Relaxed structures from a DFT study of these cases:
- a 2-atom Mg cluster on bare RuO2(110)
- a single Mg adatom on bare RuO2(110)
- a 3-atom Mg cluster on bare RuO2(110)
- a 4-atom Mg cluster on bare RuO2(110)
- a 5-atom Mg cluster on bare RuO2(110)
- a 6-atom Mg cluster on bare RuO2(110)

They can include metastable forms and reference structures, such as a clean host or a free molecule. Learned potentials proposed many of the starting structures, and made any amorphous part.

A slab (Mg3O72Ru36, net moment 4.8 μB), relaxed in PBEsol with the first 36 atoms held:
111
Lattice="11.253 0 0 -4.1649 10.4539 0 0 0 27.3" pbc="T T F"
O 0 0 2
O 8.684 1.742 2
O 6.114 3.484 2
O 3.544 5.227 2
O 0.975 6.969 2
O -1.595 8.711 2
O 2.367 0.725 3.229
Ru 4.342 0.871 3.229
Ru 9.968 0.871 3.229
O 6.316 1.017 3.229
O -0.202 2.467 3.229
Ru 1.772 2.613 3.229
Ru 7.399 2.613 3.229
O 3.747 2.759 3.229
O 8.481 4.21 3.229
Ru -0.797 4.356 3.229
Ru 4.829 4.356 3.229
O 1.177 4.502 3.229
O 5.912 5.952 3.229
Ru 2.259 6.098 3.229
Ru 7.886 6.098 3.229
O -1.393 6.244 3.229
O 3.342 7.694 3.229
Ru -0.31 7.84 3.229
Ru 5.316 7.84 3.229
O 7.291 7.986 3.229
O 0.772 9.437 3.229
Ru -2.88 9.582 3.229
Ru 2.747 9.582 3.229
O 4.721 9.728 3.229
O 0 0 4.457
O 8.684 1.742 4.457
O 6.114 3.484 4.457
O 3.544 5.227 4.457
O 0.975 6.969 4.457
O -1.595 8.711 4.457
O 4.348 0.867 5.111
O 1.776 2.611 5.107
O -0.801 4.359 5.107
O 7.88 6.102 5.111
O 5.313 7.843 5.116
O 2.75 9.58 5.116
Ru 3.063 1.738 6.313
Ru 0.487 3.485 6.312
Ru 9.165 5.231 6.313
Ru 6.596 6.973 6.332
Ru 4.032 8.711 6.334
Ru 1.468 10.45 6.332
O 1.974 0.135 6.372
O 6.716 1.606 6.382
Ru 8.68 1.744 6.389
O -0.601 1.879 6.37
O 4.15 3.343 6.372
Ru 6.114 3.484 6.413
O 8.078 3.626 6.372
O 1.576 5.09 6.37
Ru 3.548 5.225 6.389
O 5.512 5.363 6.382
O -0.999 6.834 6.372
Ru 0.972 6.972 6.389
O 2.944 7.107 6.383
O 7.69 8.576 6.382
Ru -1.595 8.711 6.413
O 0.373 8.847 6.382
O 5.119 10.315 6.382
Ru -4.162 10.451 6.389
O 4.346 0.868 7.539
O 1.772 2.614 7.521
O -0.797 4.356 7.521
O 7.882 6.101 7.54
O 5.318 7.839 7.564
O 2.744 9.584 7.564
O 8.656 1.759 8.302
O 3.572 5.21 8.302
O 0.949 6.989 8.302
O -4.139 10.434 8.302
O 6.114 3.485 8.36
O -1.595 8.711 8.36
Ru 4.336 0.875 9.412
Ru 1.783 2.606 9.393
Ru -0.808 4.363 9.393
Ru 7.892 6.094 9.412
Ru 5.32 7.838 9.443
Ru 2.743 9.585 9.443
Ru 10.019 0.945 9.482
O -0.173 2.51 9.465
O 1.148 4.459 9.465
Ru 2.209 6.023 9.482
O 2.373 0.743 9.584
O 6.295 0.987 9.559
Ru 7.404 2.596 9.619
O 3.732 2.748 9.584
O 8.495 4.221 9.585
Ru 4.824 4.373 9.619
O 5.932 5.982 9.56
O -1.398 6.226 9.585
Ru -0.292 7.842 9.619
O 7.27 7.956 9.56
O 0.793 9.467 9.56
Ru -2.898 9.581 9.619
O 3.34 7.691 9.772
O 4.723 9.732 9.771
O 6.114 3.485 10.664
O -1.595 8.711 10.664
O 11.197 0.007 10.83
O 8.711 1.692 10.83
O 3.517 5.277 10.83
O 1.031 6.962 10.83
Mg 9.43 0.077 11.738
Mg 2.799 6.894 11.736
Mg 4.033 8.712 13.695

A slab (Mg3O72Ru36, net moment 5.1 μB), relaxed in PBEsol with the first 36 atoms held:
111
Lattice="11.253 0 0 -4.1649 10.4539 0 0 0 27.3" pbc="T T F"
O 0 0 2
O 8.684 1.742 2
O 6.114 3.484 2
O 3.544 5.227 2
O 0.975 6.969 2
O -1.595 8.711 2
O 2.367 0.725 3.229
Ru 4.342 0.871 3.229
Ru 9.968 0.871 3.229
O 6.316 1.017 3.229
O -0.202 2.467 3.229
Ru 1.772 2.613 3.229
Ru 7.399 2.613 3.229
O 3.747 2.759 3.229
O 8.481 4.21 3.229
Ru -0.797 4.356 3.229
Ru 4.829 4.356 3.229
O 1.177 4.502 3.229
O 5.912 5.952 3.229
Ru 2.259 6.098 3.229
Ru 7.886 6.098 3.229
O -1.393 6.244 3.229
O 3.342 7.694 3.229
Ru -0.31 7.84 3.229
Ru 5.316 7.84 3.229
O 7.291 7.986 3.229
O 0.772 9.437 3.229
Ru -2.88 9.582 3.229
Ru 2.747 9.582 3.229
O 4.721 9.728 3.229
O 0 0 4.457
O 8.684 1.742 4.457
O 6.114 3.484 4.457
O 3.544 5.227 4.457
O 0.975 6.969 4.457
O -1.595 8.711 4.457
O 4.347 0.869 5.11
O 1.777 2.611 5.107
O -0.801 4.359 5.107
O 7.883 6.102 5.11
O 5.317 7.842 5.113
O 2.749 9.584 5.113
Ru 3.063 1.74 6.314
Ru 0.49 3.487 6.311
Ru 9.167 5.232 6.314
Ru 6.599 6.972 6.326
Ru 4.033 8.714 6.325
Ru 1.465 10.453 6.326
Ru 0.005 0.001 6.395
O 1.975 0.137 6.375
O 6.717 1.607 6.383
Ru 8.683 1.747 6.395
O -0.599 1.882 6.373
O 4.151 3.346 6.372
Ru 6.115 3.486 6.415
O 8.08 3.627 6.376
O 1.578 5.092 6.37
Ru 3.55 5.228 6.388
O 5.515 5.364 6.378
O -0.997 6.836 6.373
Ru 0.974 6.975 6.388
O 2.945 7.109 6.375
O 7.691 8.577 6.383
Ru -1.594 8.713 6.415
O 0.373 8.85 6.378
O 5.121 10.319 6.383
O 4.346 0.873 7.541
O 1.774 2.616 7.521
O -0.796 4.358 7.521
O 7.886 6.102 7.541
O 5.311 7.837 7.548
O 2.746 9.577 7.548
O 8.661 1.772 8.31
O 3.577 5.216 8.299
O 0.953 6.996 8.3
O -4.129 10.443 8.31
O 6.113 3.494 8.365
O -1.586 8.714 8.365
Ru 4.345 0.891 9.414
Ru 1.779 2.61 9.392
Ru -0.803 4.36 9.392
Ru 7.904 6.109 9.414
Ru 5.34 7.856 9.424
Ru 2.752 9.61 9.424
Ru 9.985 0.895 9.494
O -0.186 2.49 9.49
O 1.151 4.463 9.476
Ru 2.216 6.034 9.479
O 4.725 9.734 9.547
O 2.386 0.754 9.58
O 6.308 1.009 9.557
Ru 7.406 2.621 9.621
O 3.729 2.761 9.582
O 8.501 4.238 9.579
Ru 4.824 4.389 9.626
O 5.945 5.995 9.58
O -1.385 6.228 9.583
Ru -0.277 7.848 9.625
O 7.286 7.976 9.558
O 0.8 9.484 9.58
Ru -2.876 9.592 9.621
O 3.35 7.706 9.68
O 6.122 3.514 10.669
O -1.57 8.73 10.669
O 11.225 0.038 10.85
O 8.73 1.73 10.849
O 3.531 5.316 10.835
O 1.063 6.99 10.834
Mg 2.865 6.991 11.686
Mg 9.79 0.608 12.034
Mg 4.195 8.954 13.449

A slab (Mg3O72Ru36, net moment 2.1 μB), relaxed in PBEsol with the first 36 atoms held:
111
Lattice="11.253 0 0 -4.1649 10.4539 0 0 0 27.3" pbc="T T F"
O 0 0 2
O 8.684 1.742 2
O 6.114 3.484 2
O 3.544 5.227 2
O 0.975 6.969 2
O -1.595 8.711 2
O 2.367 0.725 3.229
Ru 4.342 0.871 3.229
Ru 9.968 0.871 3.229
O 6.316 1.017 3.229
O -0.202 2.467 3.229
Ru 1.772 2.613 3.229
Ru 7.399 2.613 3.229
O 3.747 2.759 3.229
O 8.481 4.21 3.229
Ru -0.797 4.356 3.229
Ru 4.829 4.356 3.229
O 1.177 4.502 3.229
O 5.912 5.952 3.229
Ru 2.259 6.098 3.229
Ru 7.886 6.098 3.229
O -1.393 6.244 3.229
O 3.342 7.694 3.229
Ru -0.31 7.84 3.229
Ru 5.316 7.84 3.229
O 7.291 7.986 3.229
O 0.772 9.437 3.229
Ru -2.88 9.582 3.229
Ru 2.747 9.582 3.229
O 4.721 9.728 3.229
O 0 0 4.457
O 8.684 1.742 4.457
O 6.114 3.484 4.457
O 3.544 5.227 4.457
O 0.975 6.969 4.457
O -1.595 8.711 4.457
O 4.339 0.881 5.114
O 1.77 2.615 5.114
O -0.789 4.355 5.109
O 7.885 6.099 5.111
O 5.322 7.838 5.113
O 2.744 9.586 5.109
Ru 3.051 1.743 6.331
O -0.59 1.892 6.345
Ru 0.494 3.493 6.323
Ru 9.168 5.221 6.329
Ru 6.603 6.967 6.325
Ru 4.022 8.715 6.32
O 5.12 10.302 6.329
Ru 1.469 10.449 6.327
Ru 11.25 0.002 6.383
O 1.958 0.145 6.386
O 6.721 1.599 6.368
Ru 8.693 1.725 6.36
O 4.141 3.354 6.38
Ru 6.117 3.484 6.373
O 8.094 3.611 6.368
O 1.582 5.101 6.392
Ru 3.551 5.236 6.403
O 5.516 5.368 6.359
O -0.998 6.84 6.395
Ru 0.972 6.981 6.397
O 2.944 7.109 6.364
O 7.69 8.575 6.384
Ru -1.597 8.721 6.41
O 0.366 8.856 6.363
O 4.342 0.871 7.533
O -0.8 4.382 7.547
O 7.902 6.076 7.541
O 5.309 7.852 7.528
O 1.786 2.627 7.563
O 2.711 9.536 7.56
O 11.208 0.006 8.315
O 8.743 1.497 8.325
O 6.066 3.565 8.302
O 3.597 5.312 8.349
O 1.005 7.057 8.316
O -1.558 8.791 8.348
Ru 7.465 2.642 9.246
Ru 4.324 0.913 9.406
Ru 1.756 2.752 9.443
Ru -0.651 4.43 9.417
Ru 7.882 6.214 9.427
Ru 5.265 8.08 9.396
Ru 9.586 0.117 9.46
O 6.321 1.059 9.48
O 3.716 2.783 9.541
O 8.575 4.245 9.515
O 1.256 4.624 9.46
O -1.369 6.26 9.544
O 7.249 8.047 9.536
Ru 2.927 9.641 9.473
O 2.342 0.827 9.597
Ru 4.849 4.427 9.6
Ru 2.296 6.199 9.604
Ru -0.254 7.907 9.631
Ru -2.886 9.656 9.588
O 5.967 6.05 9.681
O 3.395 7.795 9.67
O 0.857 9.545 9.662
O -0.044 2.827 10.395
O 3.553 5.259 10.679
O -1.601 8.751 10.654
O 6.262 3.404 10.834
O 0.987 7.015 10.762
O 6.867 10.41 10.79
O 3.953 10.363 10.966
Mg 7.113 1.527 11.52
Mg 10.181 1.62 11.546
Mg 7.984 4.128 11.457
O 8.632 2.519 12.253

A slab (Mg3O72Ru36, net moment 7.8 μB), relaxed in r2SCAN+rVV10 with the first 36 atoms held:
111
Lattice="11.253 0 0 -4.1649 10.4539 0 0 0 27.3" pbc="T T F"
O 0 0 2
O 8.684 1.742 2
O 6.114 3.484 2
O 3.544 5.227 2
O 0.975 6.969 2
O -1.595 8.711 2
O 2.367 0.725 3.229
Ru 4.342 0.871 3.229
Ru 9.968 0.871 3.229
O 6.316 1.017 3.229
O -0.202 2.467 3.229
Ru 1.772 2.613 3.229
Ru 7.399 2.613 3.229
O 3.747 2.759 3.229
O 8.481 4.21 3.229
Ru -0.797 4.356 3.229
Ru 4.829 4.356 3.229
O 1.177 4.502 3.229
O 5.912 5.952 3.229
Ru 2.259 6.098 3.229
Ru 7.886 6.098 3.229
O -1.393 6.244 3.229
O 3.342 7.694 3.229
Ru -0.31 7.84 3.229
Ru 5.316 7.84 3.229
O 7.291 7.986 3.229
O 0.772 9.437 3.229
Ru -2.88 9.582 3.229
Ru 2.747 9.582 3.229
O 4.721 9.728 3.229
O 0 0 4.457
O 8.684 1.742 4.457
O 6.114 3.484 4.457
O 3.544 5.227 4.457
O 0.975 6.969 4.457
O -1.595 8.711 4.457
O 4.338 0.87 5.102
O 1.771 2.613 5.105
O -0.795 4.351 5.104
O 7.883 6.096 5.107
O 5.316 7.837 5.104
O 2.747 9.581 5.102
Ru 5.626 0 6.33
Ru 3.054 1.741 6.329
Ru 0.482 3.485 6.341
Ru -2.076 5.221 6.339
Ru 6.602 6.966 6.335
Ru 4.029 8.706 6.33
O 1.967 0.147 6.393
O 6.706 1.596 6.389
Ru 8.687 1.737 6.409
O -0.594 1.885 6.39
O 4.134 3.337 6.382
Ru 6.107 3.488 6.422
O 8.088 3.627 6.391
O 1.569 5.08 6.386
Ru 3.543 5.223 6.421
O 5.518 5.372 6.387
O -1.001 6.822 6.372
Ru 0.972 6.967 6.393
O 2.95 7.11 6.384
O 7.682 8.564 6.395
Ru -1.598 8.711 6.407
O 0.377 8.858 6.373
O 5.116 10.298 6.378
Ru 7.086 10.449 6.437
O 4.34 0.864 7.571
O 1.777 2.619 7.575
O -0.79 4.357 7.584
O 7.891 6.087 7.564
O 5.308 7.842 7.577
O 2.741 9.579 7.571
O 8.694 1.701 8.318
O 0.981 6.979 8.302
O -1.602 8.726 8.336
O 6.064 3.494 8.358
O 3.548 5.215 8.377
O 7.076 10.444 8.401
Ru 4.326 0.856 9.427
Ru 1.79 2.546 9.431
Ru 7.813 6.112 9.434
Ru 5.291 7.858 9.433
Ru 2.741 9.588 9.43
Ru 7.363 2.551 9.531
O 8.467 4.198 9.532
Ru -0.799 4.324 9.481
Ru 2.283 6.141 9.535
O -1.426 6.237 9.529
Ru -0.314 7.875 9.529
O 6.287 0.989 9.592
O -0.175 2.464 9.618
O 5.86 5.971 9.644
O 3.328 7.721 9.607
O 7.245 7.968 9.621
O 0.777 9.438 9.623
O 2.377 0.686 9.652
Ru 9.96 0.888 9.687
O 3.763 2.723 9.684
Ru 4.826 4.343 9.693
O 1.184 4.458 9.721
Ru -2.898 9.545 9.682
O 4.685 9.736 9.661
O 7.068 10.441 10.784
O 8.71 1.915 10.896
O 6.321 3.582 10.887
O 3.382 5.16 10.928
O -1.658 8.49 10.895
O 0.796 6.79 10.993
Mg 8.253 3.752 11.572
Mg 1.544 5.084 11.639
Mg -1.197 6.645 11.567

A slab (Mg3O72Ru36, net moment 4.7 μB), relaxed in RPBE with the first 36 atoms held:
111
Lattice="11.253 0 0 -4.1649 10.4539 0 0 0 27.3" pbc="T T F"
O 0 0 2
O 8.684 1.742 2
O 6.114 3.484 2
O 3.544 5.227 2
O 0.975 6.969 2
O -1.595 8.711 2
O 2.367 0.725 3.229
Ru 4.342 0.871 3.229
Ru 9.968 0.871 3.229
O 6.316 1.017 3.229
O -0.202 2.467 3.229
Ru 1.772 2.613 3.229
Ru 7.399 2.613 3.229
O 3.747 2.759 3.229
O 8.481 4.21 3.229
Ru -0.797 4.356 3.229
Ru 4.829 4.356 3.229
O 1.177 4.502 3.229
O 5.912 5.952 3.229
Ru 2.259 6.098 3.229
Ru 7.886 6.098 3.229
O -1.393 6.244 3.229
O 3.342 7.694 3.229
Ru -0.31 7.84 3.229
Ru 5.316 7.84 3.229
O 7.291 7.986 3.229
O 0.772 9.437 3.229
Ru -2.88 9.582 3.229
Ru 2.747 9.582 3.229
O 4.721 9.728 3.229
O 0 0 4.457
O 8.684 1.742 4.457
O 6.114 3.484 4.457
O 3.544 5.227 4.457
O 0.975 6.969 4.457
O -1.595 8.711 4.457
O 4.34 0.872 5.149
O -0.794 4.354 5.148
O 5.314 7.835 5.149
O 2.747 9.58 5.149
O 1.779 2.617 5.151
O 7.884 6.099 5.152
Ru 5.627 0.002 6.4
O 6.715 1.599 6.445
Ru 3.057 1.743 6.399
Ru 8.695 1.735 6.441
O -0.591 1.881 6.442
Ru 0.488 3.489 6.405
O 8.088 3.622 6.447
O 1.575 5.088 6.448
Ru -2.078 5.225 6.401
O -0.999 6.83 6.433
Ru 0.971 6.97 6.445
Ru 6.603 6.966 6.406
O 2.946 7.105 6.443
Ru 4.03 8.706 6.397
O 0.372 8.856 6.432
O 5.121 10.303 6.432
Ru 11.249 -0.001 6.496
O 1.963 0.144 6.456
O 4.146 3.342 6.452
Ru 6.116 3.481 6.485
Ru 3.547 5.223 6.476
O 5.519 5.362 6.458
O 7.684 8.572 6.457
Ru -1.6 8.715 6.459
O 4.346 0.865 7.665
O 1.78 2.622 7.669
O -0.785 4.362 7.663
O 7.884 6.091 7.656
O 5.309 7.844 7.669
O 2.741 9.578 7.666
O 8.702 1.708 8.386
O 0.986 6.991 8.398
O -1.612 8.726 8.431
O 11.23 0.002 8.501
O 6.085 3.479 8.477
O 3.557 5.214 8.471
Ru 4.333 0.854 9.567
Ru 1.803 2.551 9.577
O 8.483 4.192 9.645
Ru -0.79 4.331 9.599
Ru 2.277 6.138 9.645
Ru 7.832 6.104 9.592
O -1.413 6.236 9.646
Ru 5.293 7.857 9.575
Ru 2.741 9.582 9.574
O 6.295 0.981 9.724
O -0.166 2.49 9.75
Ru 7.414 2.531 9.675
O 3.335 7.716 9.715
Ru -0.324 7.868 9.654
O 7.248 7.96 9.746
O 0.782 9.432 9.728
O 2.381 0.69 9.773
Ru 9.917 0.928 9.831
O 3.768 2.726 9.798
Ru 4.84 4.347 9.806
O 1.19 4.464 9.815
O 5.875 5.977 9.76
Ru -2.909 9.555 9.799
O 4.676 9.733 9.805
O 11.226 0.024 10.878
O 6.313 3.555 11.009
O 8.708 1.919 11.141
O 3.409 5.167 11.06
O -1.656 8.527 11.054
O 0.779 6.797 11.226
Mg 8.25 3.837 11.767
Mg 1.566 5.075 11.809
Mg -1.233 6.663 11.769

A slab (Mg3O72Ru36, net moment 9.2 μB), relaxed in r2SCAN+rVV10 with the first 36 atoms held:
111
Lattice="11.253 0 0 -4.1649 10.4539 0 0 0 27.3" pbc="T T F"
O 0 0 2
O 8.684 1.742 2
O 6.114 3.484 2
O 3.544 5.227 2
O 0.975 6.969 2
O -1.595 8.711 2
O 2.367 0.725 3.229
Ru 4.342 0.871 3.229
Ru 9.968 0.871 3.229
O 6.316 1.017 3.229
O -0.202 2.467 3.229
Ru 1.772 2.613 3.229
Ru 7.399 2.613 3.229
O 3.747 2.759 3.229
O 8.481 4.21 3.229
Ru -0.797 4.356 3.229
Ru 4.829 4.356 3.229
O 1.177 4.502 3.229
O 5.912 5.952 3.229
Ru 2.259 6.098 3.229
Ru 7.886 6.098 3.229
O -1.393 6.244 3.229
O 3.342 7.694 3.229
Ru -0.31 7.84 3.229
Ru 5.316 7.84 3.229
O 7.291 7.986 3.229
O 0.772 9.437 3.229
Ru -2.88 9.582 3.229
Ru 2.747 9.582 3.229
O 4.721 9.728 3.229
O 0 0 4.457
O 8.684 1.742 4.457
O 6.114 3.484 4.457
O 3.544 5.227 4.457
O 0.975 6.969 4.457
O -1.595 8.711 4.457
O 4.348 0.872 5.103
O 1.778 2.613 5.101
O -0.799 4.36 5.101
O 7.885 6.104 5.103
O 5.317 7.843 5.104
O 2.749 9.584 5.104
Ru 5.628 -0.001 6.337
Ru 3.062 1.742 6.328
Ru 0.49 3.488 6.324
Ru -2.084 5.231 6.328
Ru 6.6 6.971 6.337
Ru 4.035 8.716 6.332
Ru 0.005 0.001 6.41
O 1.98 0.146 6.382
O 6.71 1.598 6.393
Ru 8.683 1.747 6.411
O -0.593 1.891 6.376
O 4.144 3.338 6.385
Ru 6.116 3.486 6.435
O 8.087 3.635 6.382
O 1.572 5.084 6.378
Ru 3.55 5.228 6.405
O 5.522 5.372 6.384
O -1.001 6.827 6.385
Ru 0.974 6.975 6.405
O 2.951 7.118 6.378
O 7.685 8.566 6.393
Ru -1.594 8.714 6.435
O 0.378 8.861 6.384
O 5.116 10.311 6.386
O 4.344 0.873 7.575
O 1.775 2.615 7.556
O -0.797 4.358 7.557
O 7.887 6.1 7.576
O 5.308 7.833 7.581
O 2.744 9.572 7.581
O 0.027 -0.001 8.327
O 8.673 1.767 8.327
O 3.569 5.233 8.321
O 0.972 6.994 8.321
O 6.117 3.499 8.4
O -1.582 8.72 8.4
Ru 4.348 0.883 9.432
Ru 1.788 2.61 9.41
Ru -0.806 4.369 9.41
Ru 7.895 6.108 9.432
Ru 5.336 7.86 9.437
Ru 2.758 9.608 9.437
Ru 9.99 0.902 9.528
O 1.16 4.476 9.531
Ru 2.223 6.044 9.516
O 2.381 0.746 9.63
O 6.323 1.013 9.614
O -0.184 2.493 9.563
O 3.738 2.767 9.63
O 8.496 4.23 9.63
O 5.93 5.987 9.638
O -1.382 6.239 9.63
O 7.285 7.991 9.614
O 0.798 9.466 9.638
O 4.731 9.743 9.6
Ru 7.41 2.625 9.67
Ru 4.826 4.381 9.681
Ru -0.285 7.847 9.681
Ru -2.873 9.597 9.67
O 3.356 7.715 9.842
O 6.112 3.499 10.774
O -1.58 8.715 10.774
O 11.212 0.046 10.913
O 8.742 1.72 10.913
O 3.513 5.296 10.902
O 1.051 6.966 10.903
Mg 2.82 6.925 11.781
Mg 9.788 0.605 12.089
Mg 4.182 8.934 13.54

A slab (Mg3O72Ru36, net moment 6.9 μB), relaxed in RPBE with the first 36 atoms held:
111
Lattice="11.253 0 0 -4.1649 10.4539 0 0 0 27.3" pbc="T T F"
O 0 0 2
O 8.684 1.742 2
O 6.114 3.484 2
O 3.544 5.227 2
O 0.975 6.969 2
O -1.595 8.711 2
O 2.367 0.725 3.229
Ru 4.342 0.871 3.229
Ru 9.968 0.871 3.229
O 6.316 1.017 3.229
O -0.202 2.467 3.229
Ru 1.772 2.613 3.229
Ru 7.399 2.613 3.229
O 3.747 2.759 3.229
O 8.481 4.21 3.229
Ru -0.797 4.356 3.229
Ru 4.829 4.356 3.229
O 1.177 4.502 3.229
O 5.912 5.952 3.229
Ru 2.259 6.098 3.229
Ru 7.886 6.098 3.229
O -1.393 6.244 3.229
O 3.342 7.694 3.229
Ru -0.31 7.84 3.229
Ru 5.316 7.84 3.229
O 7.291 7.986 3.229
O 0.772 9.437 3.229
Ru -2.88 9.582 3.229
Ru 2.747 9.582 3.229
O 4.721 9.728 3.229
O 0 0 4.457
O 8.684 1.742 4.457
O 6.114 3.484 4.457
O 3.544 5.227 4.457
O 0.975 6.969 4.457
O -1.595 8.711 4.457
O 4.347 0.873 5.147
O 1.778 2.615 5.145
O -0.798 4.361 5.145
O 7.886 6.104 5.147
O 5.319 7.843 5.149
O 2.749 9.586 5.149
Ru 5.629 0 6.402
O 1.977 0.141 6.442
Ru 3.063 1.742 6.39
O -0.595 1.887 6.436
O 4.149 3.345 6.449
Ru 0.49 3.489 6.389
O 8.084 3.631 6.443
O 1.577 5.091 6.443
Ru -2.085 5.232 6.39
O 5.519 5.367 6.442
O -0.996 6.834 6.45
Ru 6.601 6.971 6.401
O 2.949 7.115 6.433
Ru 4.035 8.716 6.395
O 0.375 8.855 6.444
Ru 0.006 0.003 6.467
O 6.715 1.605 6.459
Ru 8.684 1.748 6.468
Ru 6.116 3.488 6.493
Ru 3.551 5.231 6.46
Ru 0.976 6.976 6.461
O 7.69 8.575 6.458
Ru -1.593 8.715 6.493
O 5.12 10.317 6.451
O 1.774 2.615 7.645
O -0.797 4.358 7.645
O 4.343 0.87 7.662
O 7.884 6.098 7.662
O 5.308 7.828 7.667
O 2.739 9.57 7.667
O 0.029 0.009 8.427
O 8.681 1.772 8.428
O 3.573 5.247 8.419
O 0.984 7.002 8.421
O 6.12 3.509 8.498
O -1.575 8.728 8.498
Ru 1.788 2.617 9.544
Ru -0.799 4.372 9.544
Ru 4.351 0.891 9.564
O 1.161 4.477 9.626
Ru 7.901 6.114 9.564
Ru 5.332 7.869 9.564
Ru 2.768 9.608 9.564
Ru 9.992 0.905 9.678
O 6.321 1.01 9.698
O -0.18 2.5 9.684
O 3.738 2.766 9.745
Ru 2.229 6.05 9.664
O -1.383 6.239 9.743
O 7.282 7.988 9.699
O 4.734 9.748 9.701
O 2.383 0.753 9.769
Ru 7.412 2.621 9.794
O 8.501 4.235 9.768
Ru 4.821 4.394 9.811
O 5.936 6.001 9.77
Ru -0.273 7.847 9.809
O 0.808 9.478 9.769
Ru -2.878 9.598 9.795
O 3.361 7.721 10.027
O 6.108 3.494 10.887
O -1.585 8.71 10.887
O 11.205 0.038 11.09
O 8.737 1.711 11.087
O 3.501 5.274 11.088
O 1.035 6.945 11.083
Mg 2.812 6.914 12.01
Mg 9.767 0.576 12.309
Mg 4.165 8.912 13.865

A slab (Mg4O72Ru36, net moment 2 μB), relaxed in PBEsol with the first 36 atoms held:
112
Lattice="11.253 0 0 -4.1649 10.4539 0 0 0 27.3" pbc="T T F"
O 0 0 2
O 8.684 1.742 2
O 6.114 3.484 2
O 3.544 5.227 2
O 0.975 6.969 2
O -1.595 8.711 2
O 2.367 0.725 3.229
Ru 4.342 0.871 3.229
Ru 9.968 0.871 3.229
O 6.316 1.017 3.229
O -0.202 2.467 3.229
Ru 1.772 2.613 3.229
Ru 7.399 2.613 3.229
O 3.747 2.759 3.229
O 8.481 4.21 3.229
Ru -0.797 4.356 3.229
Ru 4.829 4.356 3.229
O 1.177 4.502 3.229
O 5.912 5.952 3.229
Ru 2.259 6.098 3.229
Ru 7.886 6.098 3.229
O -1.393 6.244 3.229
O 3.342 7.694 3.229
Ru -0.31 7.84 3.229
Ru 5.316 7.84 3.229
O 7.291 7.986 3.229
O 0.772 9.437 3.229
Ru -2.88 9.582 3.229
Ru 2.747 9.582 3.229
O 4.721 9.728 3.229
O 0 0 4.457
O 8.684 1.742 4.457
O 6.114 3.484 4.457
O 3.544 5.227 4.457
O 0.975 6.969 4.457
O -1.595 8.711 4.457
O 4.342 0.871 5.116
O 1.773 2.613 5.114
O -0.79 4.351 5.112
O 7.886 6.098 5.106
O 5.309 7.845 5.112
O 2.747 9.582 5.114
Ru 5.627 -0.001 6.33
Ru 3.057 1.743 6.33
Ru 0.486 3.485 6.333
Ru -2.079 5.225 6.319
Ru 6.599 6.971 6.319
Ru 4.033 8.711 6.333
Ru 0 0.003 6.401
O 1.967 0.141 6.372
O 6.717 1.601 6.372
Ru 8.684 1.739 6.401
O -0.603 1.883 6.386
O 4.142 3.348 6.372
Ru 6.114 3.484 6.37
O 8.083 3.619 6.372
O 1.572 5.09 6.385
Ru 3.541 5.226 6.401
O 5.511 5.363 6.372
O -0.991 6.833 6.372
Ru 0.978 6.97 6.401
O 2.947 7.106 6.385
O 7.689 8.577 6.372
Ru -1.595 8.711 6.37
O 0.378 8.848 6.372
O 5.122 10.313 6.385
O -0.799 4.357 7.545
O 7.886 6.098 7.508
O 5.318 7.839 7.545
O 4.342 0.871 7.557
O 1.777 2.61 7.558
O 2.742 9.586 7.559
O 6.087 3.445 8.276
O -1.568 8.751 8.276
O -0.008 0.029 8.354
O 8.692 1.714 8.354
O 3.515 5.224 8.354
O 1.005 6.972 8.354
Ru 4.342 0.871 9.432
Ru 1.791 2.601 9.432
Ru 7.886 6.098 9.394
Ru 2.728 9.595 9.432
Ru 7.371 2.594 9.503
O 8.502 4.211 9.465
Ru -0.731 4.311 9.46
Ru 4.822 4.323 9.503
O 5.905 5.971 9.465
O -1.386 6.225 9.465
Ru -0.302 7.873 9.503
Ru 5.251 7.885 9.461
O 7.271 7.985 9.465
Ru -2.852 9.602 9.503
O 2.395 0.728 9.589
Ru 9.969 0.871 9.636
O 6.29 1.014 9.59
O -0.158 2.451 9.634
O 3.754 2.733 9.59
O 1.209 4.467 9.634
Ru 2.26 6.098 9.636
O 3.311 7.729 9.634
O 0.765 9.463 9.59
O 4.677 9.745 9.634
O 8.719 1.947 10.803
O 3.722 5.335 10.803
O 0.798 6.861 10.803
O 7.053 10.249 10.803
O 6.315 3.781 10.954
O -1.796 8.415 10.954
Mg 8.32 3.832 11.498
Mg 5.62 5.663 11.498
Mg -1.101 6.534 11.498
Mg 7.452 8.364 11.498
